LaMgPt₂ in R3̄m | r²SCAN | zz component of the La electric-field-gradient tensor in its principal axis system -6.27 ×10²¹ V/m² | EFG asymmetry (La) 0.00 | size of the La NMR quadrupolar coupling C_Q 31.2 MHz | max. NQR freq. (La) 6.69 MHz | zz component of the Mg electric-field-gradient tensor in its principal axis system 2.53 ×10²¹ V/m² | EFG asymmetry (Mg) 0.00
BaGeReO6 in P312 | r²SCAN | volume per atom 14.5 Å³ per atom
Ba₃PuTi₂O₉ in P3̄m1 | r²SCAN | volume per atom 14.1 Å³ per atom
Rb₂GeW₃O₁₂ in C2 | r²SCAN | E_hull 0.0 meV atom⁻¹ | crystal binding energy relative to isolated atoms 5.81 eV atom⁻¹ | theoretical density 6.25 g/cm³ | E_form (SOC) -2.282 eV atom⁻¹
Ca₂Pd₂ZnAl in Ibam | r²SCAN | volume-normalised absorption cross-section of a small spherical particle in water over 400–700 nm 37 μm²/μm³ | volume-normalised absorption cross-section of a small spherical particle in water over 700–1350 nm 2.9 μm²/μm³
VRhIr₂ in Ama2, 193Ir nuclear gamma resonance (NGR) spectrum | r²SCAN | average Mössbauer isomer shift (IS) referenced to iridium metal 0.89 mm/s
TiV₆Mn₂ in C2/m | r²SCAN | lightness in the CIE L*a*b* color space 82 | a* -1 | b* (CIELAB color) 2 | chroma C* 3
Cs₂PaI₈ in C2/m | r2SCAN+rVV10 | E_f -1.15 eV atom⁻¹